PBEsol ΔSCF on r2SCAN geometries predicts that the (Li<sub>Ga</sub> + Li<sub>i</sub>) complex in GaN (charge -1, atom: Li with 4 N at 1.85 to 2.23 Å and 1 Li at 1.92 Å, part of the defect) (remark: such values missed their lab check, which had only other elements) has a core-level Li 1s binding-energy shift (relative to Li on Ga's site at charge -2) of 1.07 eV. r2SCAN ΔSCF gives the (Sr<sub>Hf</sub> + Li<sub>i</sub>) complex in monoclinic HfO<sub>2</sub> (charge -1, atom: Li with 5 O at 1.84 to 2.12 Å and 2 Hf at 2.43 to 2.56 Å, part of the defect) (remark: such values missed their lab check, which had only other elements) a core-level Li 1s binding-energy shift (relative to Li on Hf's site at charge -3) of 0.52 eV, an initial-state part of the Li 1s shift (relative to Li on Hf's site at charge -3) of 1.29 eV and a final-state (screening) part of the Li 1s shift (relative to Li on Hf's site at charge -3) of -0.77 eV. r2SCAN ΔSCF predicts that Al on Mg's site next to Li on Mg's site in MgO in Fm-3m (charge 0, atom: Li with 6 O at 2.13 to 2.18 Å, part of the defect) (remark: such values missed their lab check, which had only other elements) has a core-level Li 1s binding-energy shift (relative to Li on Mg's site at charge -1) of 0.39 eV, an initial-state part of the Li 1s shift (relative to Li on Mg's site at charge -1) of 0.38 eV and a final-state (screening) part of the Li 1s shift (relative to Li on Mg's site at charge -1) of 0.01 eV. HSE06 ΔSCF on r2SCAN geometries predicts that the (Hf<sub>Ga</sub> + Li<sub>Ga</sub>) complex in β-Ga<sub>2</sub>O<sub>3</sub> (charge -1, on the Ga site with 6 O at 1.94 to 2.07 Å, atom: Li with 6 O at 1.96 to 2.36 Å, part of the defect) (remark: such values missed their lab check, which had only other elements) has a core-level Li 1s binding-energy shift (relative to Li on Ga's site at charge -2) of 0.56 eV.